Calculated properties

Q: What does HSE06-D3(BJ)//r²SCAN+rVV10 give for the reaction O-H* + HfCp2Cl2 → O-Hf(C5H5)2Cl* + HCl (HfCp2Cl2 = dichlorobis(cyclopentadienyl)hafnium) at a full inhibitor layer of (dimethylamino)trimethylsilane (bound by SiMe3(NMe2) + H* → SiC3H9* + C2H7N; 2.8 per nm²) on amorphous SiO2 with 4.1 OH/nm² (1.45 nm² cell) (remark: not checked against measurements; a higher saddle may lie on the way; one patch of a glass that a learned potential made; the slab has a lower form)?
A: The transition-state level, with the zero of energy at the separated reactants is 2.55 eV, the activation barrier relative to the adsorbed state is 3.28 eV and the shift of the transition-state energy by the inhibitor, inhibited less uninhibited surface, each at its best site is 3.02 eV.